[ωB97X-D3(BJ)] gaseous BMe(NEt2)⁺, singlet, cation of: (diethylamido)(methyl)boron: zero-point energy = 4.921 eV
[ωB97X-D3(BJ)] gaseous Ge(O)H2, name: dihydridooxogermanium: zero-point energy = 0.463 eV
[ωB97X-D3(BJ)] gaseous AlCl2(AsH3), name: (arsine)dichloroaluminium: zero-point energy = 0.757 eV, lowest harmonic wavenumber = 54 cm-1, highest harmonic wavenumber = 2350 cm-1
[ωB97X-D3(BJ)] gaseous SiMe2(OEt)⁻, singlet, anion of: ethoxodimethylsilicon: zero-point energy = 3.880 eV
[ωB97X-D3(BJ)] gaseous BF3(OMe2)⁺, doublet, in loosely held pieces, cation of: (dimethyl ether)trifluoroboron: zero-point energy = 2.448 eV
[ωB97X-D3(BJ)] gaseous TaOF3⁻, doublet, anion of: trifluorooxotantalum: zero-point energy = 0.221 eV, lowest harmonic wavenumber = 144 cm-1, highest harmonic wavenumber = 949 cm-1
[ωB97X-D3(BJ)] gaseous Fe(CO)2⁺, quartet, cation of: dicarbonyliron: zero-point energy = 0.423 eV, lowest harmonic wavenumber = 76 cm-1, highest harmonic wavenumber = 2311 cm-1
[ωB97X-D3(BJ)] gaseous LaF3⁻, doublet, anion of: lanthanum trifluoride: zero-point energy = 0.106 eV
[ωB97X-D3(BJ)] gaseous HfCl3(NiPr2)⁺, doublet, cation of: trichloro(diisopropylamido)hafnium: zero-point energy = 5.415 eV
[ωB97X-D3(BJ)] gaseous AlMe2(CH2tBu)⁺, doublet, cation of: dimethyl(neopentyl)aluminium: zero-point energy = 5.995 eV
[ωB97X-D3(BJ)] gaseous HSO2⁻, singlet, anion of: hydridodioxosulfur: zero-point energy = 0.426 eV
[ωB97X-D3(BJ)] gaseous Al(OiPr)2⁺, singlet, rearranged, cation of: diisopropoxoaluminium: zero-point energy = 5.387 eV